Computed values

r²SCAN+rVV10 run on 2H-MoSe₂:Si (P63/mmc, [Si] = 6.7×10²⁰ cm⁻³, 2.08% of Se sites), bulk layered crystal, periodic neutral dopants, undoped r2SCAN+rVV10 lattice, site symmetry 3m (remark: not checked against measurements) finished: ⟨dNN⟩ around Si = 2.487 angstrom, shortest Si nearest-neighbor distance = 2.391 angstrom, longest first-neighbour distance around the silicon atom = 2.775 angstrom, deviation of the silicon position from the ideal site = 0.43 angstrom, average bond length of the replaced host atom before doping = 2.530 angstrom